First-principles data

Formula	Space group	Case	Method	Remark	Result
PdNiGe2	Pmc21	-	GGA-PBE	-	density of states within about 0.2 eV of the Fermi level 0.300 states/eV per atom
monoclinic W₂Ta₃C₅	C2/m	(001)-plane biaxial strain: -3%	GGA-PBEsol	-	longest distance from Ta to its first shell of neighbours 2.222 Å; strain normal to the (001) plane 2.144 %
cubic NbC	Fm3̄m	at the lattice parameters of VC	DFT-LDA	-	density of states within about 0.2 eV of the Fermi level 0.286 states/eV per atom; mean Fermi velocity 9.559 10⁵ m/s
monoclinic ordered Sn₀.₀₆₂₅Ge₀.₁₈₇₅Si₀.₇₅	Cm	(100)-plane biaxial strain: +1.6%	GGA-PBEsol	-	calculated band gap 0.15 eV
tetragonal ScSi₂TaO₈	I4̄m2	(110)-plane biaxial strain: -0.75%	r²SCANh	-	calculated smallest direct gap 5.378 eV
MoS₂	-	two-dimensional crystal	LAK	doubtful: the differences between the cells may be largely numerical noise or rounding; without LO-TO splitting	highest zone-center phonon frequency 461 cm-1
trigonal ZnHgCdS₃	P3m1	-	Stillinger-Weber (force field)	without LO-TO splitting	highest zone-center phonon frequency 444 cm-1
orthorhombic PdSi	-	+4.5% equibiaxial strain in (010), other strain components zero	GGA-PBEsol	-	density of states within about 0.2 eV of the Fermi level 0.306 states/eV per atom; energy relative to the unstrained cell 59.39 meV/atom; mean in-plane stress, positive in tension 13.01 GPa